DFT results

[r2SCAN+rVV10//rev-vdW-DF2] CH3C(CH3)NCH adsorbed on Ni/Si-terminated NiSi(010) (axes b < a < c) (remark: the same calculation in rev-vdW-DF2 missed its lab check): energy of formation from CH4(g), NH3(g) and H2(g) = 3.12 eV
[r2SCAN+rVV10] Ti-substituted 2H-MoTe2 (P63/mmc, 4.17% of Mo replaced, N_Ti = 5.4×10²⁰ cm⁻³), bulk layered crystal, periodic array of neutral dopants, at the undoped r2SCAN+rVV10 lattice, site symmetry mm2 (remark: not checked against measurements; another form is close in energy, and other methods may prefer it): average first-shell distance around titanium = 2.746 Å, distance from Ti to its closest neighboring atom = 2.737 Å, length of the longest bond between titanium and its nearest neighbours = 2.765 Å, Ti off-centering distance = 0.04 Å, net magnetic moment per dopant = 1.98 Bohr magnetons, mean undoped-host bond length at the substitution site = 2.722 Å